Computed values

Q: What does HSE give for the (100) surface of LiAgSO4 (I-4) (5.1 Å film)?
A: The E_vac − E_VBM is 7.83 eV.

Task: estimate the HSE06+D3 result for an isolated sheet of Li2PdBr6 (P-31m, no. 162) (N = 2 layers).
Answer: E_vac − E_VBM 7.84 eV

Q: What does GGA-PBEsol give for ZrGeO4(1 1 0) surface (I4_1/amd, no. 141) (7.1 Å thick film)?
A: The E_vac − E_VBM is 7.68 eV.

Q: What does GGA-PBEsol give for Cs2PdSb2(0 1 0) surface (Cmcm, no. 63) (7.5 Å thick film)?
A: The E_vac − E_VBM is 2.47 eV.

Q: What does HSE give for a neutral v_Te center (6-fold site) in a sheet of Te2Se (supercell of 48 atoms) (remark: doubtful: the cells may differ in a second way, such as a distortion that only some of them made, so their differences needn't come from the stated change)?
A: The E_vac − E_VBM is 5.96 eV.

Q: What does HSE give for YAlCO(11-20) surface (P6_3mc, no. 186) (5.1 Å thick film)?
A: The E_vac − E_VBM is 3.76 eV.

Task: estimate the LDA result for Ag2SiAs2(1 1 0) surface (I-42d, no. 122) (9.6 Å thick film).
Answer: E_vac − E_VBM 5.24 eV

Task: estimate the rev-vdW-DF2 result for an isolated sheet of Ga2SeS (Imm2, no. 44) (N = 2 layers).
Answer: E_vac − E_VBM 5.87 eV

Task: estimate the GGA-PBEsol result for CaTlSbCl6(11-20) surface (P312, no. 149) (10.5 Å thick film).
Answer: E_vac − E_VBM 6.66 eV

Task: estimate the HSE result for the (100) surface of YAgSe2 (P-421m) (9.9 Å film).
Answer: E_vac − E_VBM 6.57 eV

Task: estimate the rev-vdW-DF2 result for PbSn2Se2Te(11-20) surface (P3m1, no. 156) (6.5 Å thick film).
Answer: E_vac − E_VBM 4.73 eV

Q: What does mBEEF give for an isolated sheet of HfSe3 (P2_1/m, no. 11) (N = 3 layers)?
A: The E_vac − E_VBM is 5.77 eV.

Q: What does HSE give for TaNbP2(0 1 0) surface (Pc, no. 7) (14.1 Å thick film)?
A: The E_vac − E_VBM is 4.03 eV.

Q: What does rev-vdW-DF2 give for PbCdSn2Te4(0 1 0) surface (C2/m, no. 12) (11.1 Å thick film)?
A: The E_vac − E_VBM is 4.45 eV.

Q: What does r²SCAN give for MgNiO3(0 0 1) surface (Pnma, no. 62) (9.7 Å thick film)?
A: The E_vac − E_VBM is 6.32 eV.

Q: What does sX-LDA give for a sheet of Sn3Ge2S2Se8 (Cm) (1 layer) (remark: doubtful)?
A: The E_vac − E_VBM is 6.49 eV.

Q: What does HISS give for Tl5BiTe4(0 1 0) surface (C2/m, no. 12) (9.0 Å thick film)?
A: The E_vac − E_VBM is 4.72 eV.

Task: estimate the TASK result for Si2CGe(1 1 0) surface (Fmm2, no. 42) (8.1 Å thick film).
Answer: E_vac − E_VBM 4.59 eV

Task: estimate the GGA-PBEsol result for PbF3(0 0 1) surface (Fm-3m, no. 225) (18.0 Å thick film).
Answer: E_vac − E_VBM 8.28 eV

Q: What does HSE give for MgHg2Se3(1 0 0) surface (Imm2, no. 44) (6.5 Å thick film)?
A: The E_vac − E_VBM is 6.07 eV.

Task: estimate the HSE result for Y2GeAs(0 0 1) surface (Cmcm, no. 63) (4.0 Å thick film) (remark: doubtful: this k-mesh is coarse for a metal).
Answer: E_vac − E_VBM 3.13 eV

Task: estimate the HSE result for Sr2SiF8(0 0 1) surface (C2/m, no. 12) (4.4 Å thick film).
Answer: E_vac − E_VBM 9.47 eV

Q: What does HSE give for CdSn3Te4(1 1 0) surface (P4/mmm, no. 123) (12.4 Å thick film)?
A: The E_vac − E_VBM is 4.39 eV.

Q: What does AM05 give for In2TeS(1 1 0) surface (Pmn2_1, no. 31) (6.3 Å thick film)?
A: The E_vac − E_VBM is 5.08 eV.